DFT results

crystal, symmetry, case, method, remark, result
BaCuSi(11-20) surface, #187, d_slab = 12.3 Å, r2SCAN+SOC, -, surface energy 0.8 J/m2
F2O6P2Zr, -, "V_P^{0} defect in a sheet, 33-site supercell", DFT-PBEsol, -, computed gap between filled and empty levels 0.398 eV
Co12Nb2TaTi, #160, "Ti_Co^{0} defect (next to 8 Co, 3 Nb and 1 Ti), 48 atoms per supercell, pure elements as reference", DFT-PBEsol, "doubtful: the cells may differ in a second way, such as a distortion that only some of them made, so their differences needn't come from the stated change", formation energy 0.4 eV
CuIr, #12, -, r2SCAN+SOC, -, density of states within about 0.2 eV of the Fermi level 0.988 states/eV per atom
AgAu2Sn, #123, "Pt_Ag defect, 1/8 substitution", DFT-r2SCAN, -, substitution energy -0.2 eV
O6PbSnTi2, #38, "H_i^{0} defect, 30-site supercell", DFT-r2SCAN, doubtful, net spin moment of the cell 0.013 μB; largest spin moment on one atom 0.073 μB
PtCuAl, -, "(110) film, about 8 Å thick, with Ag for the outermost Cu", DFT-PBEsol, -, density of states within about 0.2 eV of the Fermi level 0.401 states/eV per atom
Mg2PtH4, Fmmm, -, DFT (LDA), -, density of states within about 0.4 eV of the Fermi level 0.096 states/eV per atom
Co4Ge6Hf, #121, "Zn_Ge defect (site 1 of 2), 1/18 substitution", PET-OMat-S (machine-learned potential), -, substitution energy 0.0 eV
Bi4U3Y, #221, -, DFT (LDA), -, volume 30 Å³/atom
Bi2CaRh(100) surface, #129, d_slab = 9.0 Å, DFT-r2SCAN, -, work function 3.8 eV
CrIr4(001) surface, #87, d_slab = 3.8 Å, DFT-PBEsol, -, surface energy 3.3 J/m2